DFT results

| Formula | Space group | Case | Method | Remark | Result | lab value |
|---|---|---|---|---|---|---|
| rocksaline MoMgN<sub>2</sub> | - | - | GGA-PBEsol | - | computed smallest direct gap 1.641 eV | - |
| TaWMoP3 | P3m1 | - | PW91 | doubtful: it includes the strain energy of another functional's geometry | formation energy -0.64 eV atom⁻¹ | - |
| tetragonal ordered Mg<sub>0.5</sub>Zn<sub>0.5</sub>Te | P-4m2 | +0.5% biaxial strain in the (001) plane | WC | - | computed band gap 1.50 eV | - |
| tetragonal ordered Mg<sub>0.5</sub>Zn<sub>0.5</sub>O | P-4m2 | +1.6% biaxial strain in the (100) plane | HSE06@PBE | - | computed band gap 3.59 eV | Mg0.5Zn0.5O (alloy): band gap 4.5 eV (film) |